Computed values

| crystal | system | functional | remark | result |
|---|---|---|---|---|
| AbA/CaC/AcA/CaC/AbA-stacked 5-layer WSe2 | stacking sequence read from the bottom up, capital letters denote anions | HSE06 on r²SCAN+rVV10 geometries | not checked against measurements | valence band maximum relative to the vacuum above (at Γ) -5.283 eV; share of the valence band maximum on layer 1 from the bottom 6 %; share of the valence band maximum on layer 2 from the bottom 26 %; share of the valence band maximum on layer 3 from the bottom 36 %; share of the valence band maximum on layer 4 from the bottom 26 %; share of the valence band maximum on layer 5 from the bottom 6 % |
| antiparallel bilayer of WS2 in AbA BaB stacking | stacking sequence read from the bottom up, capital letters denote anions | r²SCAN+rVV10 | not checked against measurements | valence band maximum relative to the vacuum above (at Γ) -5.537 eV; share of the valence band maximum on layer 1 from the bottom 50 %; share of the valence band maximum on layer 2 from the bottom 50 %; conduction band minimum relative to the vacuum above (at K) -3.987 eV; share of the conduction band minimum on layer 1 from the bottom 50 %; share of the conduction band minimum on layer 2 from the bottom 50 % |